r²SCAN+rVV10 run on In3AlAs4 (P-43m), Ca on In's site, an ordered alloy finished: nearest-neighbour Ca–As distance, charge state 0 = 2.79 Å, Ca dopant offset from the lattice site at q = 0 = 0.37 Å, nearest-neighbour Ca–As distance, charge state -1 = 2.78 Å, Ca dopant offset from the lattice site at q = -1 = 0.03 Å